Computed values

Within transition-state theory on r2SCAN+rVV10, the reaction Ru(tmm)(CO)3 → Ru(tmm)(CO)2* + CO* (Ru(tmm)(CO)3 = tricarbonyl(trimethylenemethane)ruthenium) at a full inhibitor layer of pyridine (bound by pyridine → C5H4N* + ½ H2; 4.7 per nm²), less one molecule per cell, on clean Cu(111) (A = 1.48 nm², P = 10 Pa) (remark: not checked against measurements; an unconfirmed saddle; the inhibitors move aside, over an unknown barrier; with estimated vibrations) is found to have a log10 of the pre-exponential factor for the reaction from the adsorbed state in s⁻¹ at 250 °C of 12.6, a log10 of the rate constant from the adsorbed state in s⁻¹ at 250 °C of -1.8, a log k$_b$ (base 10, backward reaction, s⁻¹) at 250 °C of 9.7 and a log₁₀ of the forward reaction rate per surface site (s⁻¹) at 250 °C, back reaction ignored of -10.5.
The reaction Hf(NMe2)4 → C8H23HfN4* + H* (by C-H scission, on the surface's metal atoms; Hf(NMe2)4 = tetrakis(dimethylamido)hafnium) at a full inhibitor layer of (dimethylamino)trimethylsilane (bound by SiMe3(NMe2) → SiC3H9* + C2H6N*; 1.1 per nm²), less one molecule per cell, on Ru(0001), with a quarter layer of O in hcp hollows (2×2) (1.76 nm² cell, gas at 10 Pa) was studied in transition-state theory on r2SCAN+rVV10 (remark: not checked against measurements; assumes that the H is carried off; with estimated vibrations), where its log10(r$_{net}$ / s⁻¹) per site at 150 °C, competing reactions neglected equals 4.0, its log10(r$_{net}$ / s⁻¹) per site at 250 °C, competing reactions neglected equals 4.1 and its log10(r$_{net}$ / s⁻¹) per site at 350 °C, competing reactions neglected equals 4.0.
Within ωB97M-V//r2SCAN+rVV10, the reaction O-[C3H9Si]* + TiBr4 → O-TiBr3* + [C3H9Si]Br at a full inhibitor layer of (dimethylamino)trimethylsilane (bound by SiMe3(NMe2) + H* → SiC3H9* + C2H7N; 2.8 per nm²), less one molecule per cell, on amorphous SiO2 with 4.1 OH per nm² (1.45 nm² cell) (remark: not checked against measurements; one patch of a glass that a learned potential made; the slab has a lower form) is found to have an E$_{TS}$ − E(separated reactants) of 1.19 eV, an activation barrier relative to the adsorbed state of 1.77 eV, an energy change of reaction from isolated reactants to adsorbed products of -0.18 eV and a ΔE, separated reactants → separated products of 0.04 eV.
The reaction SiMe2(C2H4CF3)(NMe2) → SiMe2(C2H4CF3)* + NMe2* (SiMe2(C2H4CF3)(NMe2) = (dimethylamino)dimethyl(3,3,3-trifluoropropyl)silane) on amorphous HfO2 with 6.7 OH per nm² (1.19 nm² cell, gas at 10 Pa) was studied in transition-state theory on r2SCAN+rVV10 (remark: this method missed its lab check on sticking probabilities; one patch of a glass that a learned potential made; other bonds change too; the product can fall back, so it assumes a further step that takes 1 s; the saddle covers only part of the step; with estimated vibrations), where its log10(r$_{net}$ / s⁻¹) per site at 150 °C, competing reactions neglected equals -9.8, its log10(r$_{net}$ / s⁻¹) per site at 250 °C, competing reactions neglected equals -11.1, its log10(r$_{net}$ / s⁻¹) per site at 350 °C, competing reactions neglected equals -12.1 and its log10(r$_{net}$ / s⁻¹) per site at 450 °C, competing reactions neglected equals -12.8.
The reaction SiH2(NEt2)2 → SiH(NEt2)2* + H* (SiH2(NEt2)2 = bis(diethylamino)silane) at a full inhibitor layer of butanethiol (bound by BuSH → C4H9S* + ½ H2; 6.1 per nm²) on clean W(110) (A = 1.48 nm², P = 10 Pa) was studied in transition-state theory on optB88-vdW//r2SCAN+rVV10 (remark: not checked against measurements; from a constrained structure, not a true saddle; the inhibitors move aside, over an unknown barrier; with estimated vibrations), where its log10 of the rate constant from the adsorbed state in s⁻¹ at 250 °C equals -77.9.
Mo(CO)6 adsorbed on a full inhibitor layer of octylphosphonic acid (bound by OctPO3H2 → OctPO3H2*; 4.5 per nm²), less one molecule per cell, on a-Al$_2$O$_3$ slab with 7.2 surface OH per nm² (1.11 nm² of surface per supercell) was studied in transition-state theory on rev-vdW-DF2//r2SCAN+rVV10 (remark: not checked against measurements; one patch of a glass that a learned potential made; the reference layer relaxed to a lower form; the slab has a lower form; with estimated vibrations), where its Arrhenius E$_{des}$ for intact molecular desorption at 250 °C equals 0.40 eV, its log10 of the molecular desorption rate constant in s⁻¹ at 150 °C equals 11.7 and its log10 of the molecular desorption rate constant in s⁻¹ at 250 °C equals 12.6.
Within transition-state theory on r2SCAN+rVV10, the reaction [C4H9S]* + Y(MeCp)3 → MeCp* + [C4H9S]Y(MeCp)2 (Y(MeCp)3 = tris(methylcyclopentadienyl)yttrium) at a full inhibitor layer of butanethiol (bound by BuSH → C4H9S* + ½ H2; 5.6 per nm²) on pristine (100) surface of TiN (A = 1.78 nm², P = 10 Pa) (remark: not checked against measurements; an inhibitor lifts off the surface, over an unknown barrier; from a constrained structure, not a true saddle; the reference layer relaxed to a lower form; with estimated vibrations) is found to have a log10 γ (γ = reaction probability per collision) at 250 °C of -47.2.